First-principles data

Sc₃Zr₃MnAs₂ in P31m, trigonal, neutral Mn on the Sc site, 27-atom simulation cell
functional: DFT (PBEsol)
average outward displacement of the defect's nearest neighbors: -0.032 Å
largest displacement magnitude among host-lattice atoms: 0.197 Å

ZrCd in P4/nmm, tetragonal, neutral Cd on the Zr site, 36-atom simulation cell
functional: r2SCAN meta-GGA
average outward displacement of the defect's nearest neighbors: -0.005 Å
largest displacement magnitude among host-lattice atoms: 0.068 Å

Pd₂S₃ in Pmmn, orthorhombic, neutral Pd vacancy, 30-atom simulation cell
functional: r2SCAN+D3(BJ)
average outward displacement of the defect's nearest neighbors: 0.060 Å
largest displacement magnitude among host-lattice atoms: 0.144 Å

HZn₂BO₄ in P2₁, monoclinic, neutral Zn vacancy (site 2 of 2), 32-atom simulation cell
functional: r2SCAN meta-GGA
average outward displacement of the defect's nearest neighbors: 0.219 Å
largest displacement magnitude among host-lattice atoms: 0.328 Å

Ge₅Se₆ in C2/m, monoclinic, neutral Ge vacancy (site 3 of 3), 33-atom simulation cell
functional: DFT (PBEsol)
average outward displacement of the defect's nearest neighbors: 0.032 Å
largest displacement magnitude among host-lattice atoms: 0.137 Å

TaMo₂N₃ in P-31m, trigonal, neutral N vacancy, 36-atom simulation cell
functional: r2SCAN meta-GGA
average outward displacement of the defect's nearest neighbors: 0.006 Å
largest displacement magnitude among host-lattice atoms: 0.067 Å

Zr₂CuTe₄ in Fd-3m, cubic, neutral Zr on the Cu site, 28-atom simulation cell
functional: r2SCAN meta-GGA
average outward displacement of the defect's nearest neighbors: 0.200 Å
largest displacement magnitude among host-lattice atoms: 0.374 Å

Ti₂AlO in P6₃/mmc, hexagonal, neutral Ti on the Al site, 32-atom simulation cell
functional: r2SCAN meta-GGA
average outward displacement of the defect's nearest neighbors: 0.024 Å
largest displacement magnitude among host-lattice atoms: 0.069 Å